We ran r2SCAN on tetragonal Sc2Co2Cu (P4/mbm, #127) and found that its cell volume per atom is 15.4 Å³/atom. When monoclinic Rb3HoAc2Te6 (C2/m, #12) is calculated with r2SCAN+rVV10, the cell volume per atom is 40.7 Å³/atom. We ran r2SCAN on rhombohedral K6PbF8 (R-3, #148) and found that its cell volume per atom is 18.7 Å³/atom. When tetragonal Mo2Ga5 (P4/mbm, #127) is calculated with r2SCAN, the cell volume per atom is 15.8 Å³/atom. When tetragonal Ca3Sn2N2 (I4/mmm, #139) is calculated with r2SCAN, the cell volume per atom is 20.0 Å³/atom. When cubic MnFePtAl (F-43m, #216) is calculated with r2SCAN, the cell volume per atom is 13.7 Å³/atom. When Ba2AsTe5 (Cm) is calculated with r2SCAN+rVV10, the cell volume per atom is 36.5 Å³/atom. We ran r2SCAN on orthorhombic K5CuO2(CO3) (Aem2, #39) and found that its cell volume per atom is 20.2 Å³/atom. When trigonal CaLaIn (P3m1, #156) is calculated with r2SCAN, the cell volume per atom is 32.5 Å³/atom. When monoclinic CsTl2BrF2 (P21/m, #11) is calculated with r2SCAN+rVV10, the cell volume per atom is 29.0 Å³/atom. When monoclinic CuHgGeF6 (C2, #5) is calculated with r2SCAN, the cell volume per atom is 19.3 Å³/atom. When tetragonal Ta5NbMn4 (P4/mmm, #123) is calculated with r2SCAN, the cell volume per atom is 14.9 Å³/atom. When monoclinic Ag5OF5 (C2/m, #12) is calculated with r2SCAN, the cell volume per atom is 15.0 Å³/atom. When rhombohedral MgTi2VO6 (R3, #146) is calculated with r2SCAN+U, the cell volume per atom is 10.3 Å³/atom. We ran r2SCAN on tetragonal PrBiCu2O2S2 (P4mm, #99) and found that its cell volume per atom is 16.4 Å³/atom. When rhombohedral Na3PdIn3O8 (R-3m, #166) is calculated with r2SCAN, the cell volume per atom is 12.8 Å³/atom. We ran r2SCAN+rVV10 on rhombohedral NaPu3Br8 (R-3m, #166) and found that its cell volume per atom is 33.5 Å³/atom. When monoclinic Y2NiPdO6 (C2/m, #12) is calculated with r2SCAN+U, the cell volume per atom is 11.5 Å³/atom. We ran r2SCAN+U on trigonal RbTlUBr6 (P-31c, #163) and found that its cell volume per atom is 42.8 Å³/atom. When monoclinic RbNa2ZrF8 (P2/m, #10) is calculated with r2SCAN, the cell volume per atom is 16.6 Å³/atom. When Ba2PtAu3Ge4 (P-4m2) is calculated with r2SCAN, the cell volume per atom is 22.4 Å³/atom. We ran r2SCAN on TiNiRuZn (Pmmm) and found that its cell volume per atom is 13.0 Å³/atom. We ran r2SCAN on hexagonal Yb3Si5 (P-62m, #189) and found that its cell volume per atom is 19.8 Å³/atom. We ran r2SCAN on tetragonal Zr2Pd2Al (P4/mbm, #127) and found that its cell volume per atom is 18.6 Å³/atom.